We ran DFT-r2SCAN on the (211) surface of tetragonal Ta2WAu (space group P42/mmc) (remark: on (211), with the saddle 0.93 eV below the gas) and found that its dissociative adsorption barrier of gas-phase H2O (r2SCAN) is 0.00 eV.
We ran DFT-r2SCAN on tetragonal Pd2FeGa (space group I4/mmm) and found that its heat of formation is -0.37 eV per atom.